tin in the (001) face of germanium at +0.3 percent strain with the tellurium chemical potential set to Δμ = −0.42 eV was studied in r2SCAN, where its surface energy equals 0.573 J/m², its distance to a phase boundary equals 0.48 eV and its segregation energy equals -0.332 eV. phosphorus in the (001) face of silicon at +0.5 percent strain with the aluminum chemical potential set to Δμ = −0.2 eV was studied in our DFT code (r2SCAN), where its surface energy equals 1.31 J/m², its clearing potential equals -0.465 eV, its distance to a phase boundary equals 0.27 eV and its segregation energy equals -0.542 eV. rhombohedral Ba₃LaRhO₆ (R-3c) was studied in r2SCAN, for its lowest face, where its surface energy equals 0.76 J/m² and its ionisation energy of the face equals 2.48 eV. Within r2SCAN+rVV10, for its lowest face, SrThSb (I4/mmm) is found to have a surface energy of 0.51 J/m² and a work function of 2.07 eV. germanium in the (001) face of silicon at +1 percent strain with the tellurium chemical potential set to Δμ = −0.3 eV was studied in VASP (PBE), where its surface energy equals 0.410 J/m², its distance to a phase boundary equals 0.80 eV and its segregation energy equals -0.0251 eV. Within r2SCAN, for its lowest face, monoclinic LiRhF₄ (P2₁/c) is found to have a surface energy of 0.62 J/m² and an ionisation energy of the face of 5.32 eV.